ScSb$_{3}$STe$_{5}$, nanosheet; DFT (PBEsol); unit-cell parameter a: 4.061 angstrom; lattice constant b: 7.371 angstrom; mean distance to the closest neighbouring atom: 2.816 angstrom; geometric thickness (center to center of the outermost atoms): 7.355 angstrom; mean bond length at the S site for 3-fold coordination: 2.651 angstrom
Co-Ag-Al compound Co$_{2}$Ag$_{2}$Al$_{3}$ (#8); DFT (PBE); unit-cell parameter a: 11.48 angstrom; lattice constant b: 2.851 angstrom; c: 6.815 angstrom; density ρ: 6.661 g cm⁻³; mean distance to the closest neighbouring atom: 2.490 angstrom; angle between the a and c axes of the conventional cell: 112.1 °
InGaAlAs3 (P3m1), Cd substituting for Ga, 1 in 4; DFT (r2SCAN); unit-cell parameter a: 4.123 angstrom; c: 10.19 angstrom; mean dopant-site bond length (CN = 4): 2.619 angstrom; per-atom volume change ΔV/V$_{0}$: 1.541 %
thorium germanide ThGe$_{2}$ (#65); DFT (r2SCAN); unit-cell parameter a: 4.012 angstrom; lattice constant b: 16.93 angstrom; c: 4.152 angstrom; density ρ: 8.886 g cm⁻³; mean distance to the closest neighbouring atom: 2.833 angstrom; minimum interatomic distance: 2.548 angstrom [experiment: ThGe2 (ZrSi2 type, Cmcm): density 8.66 g/cm³ (X-ray)]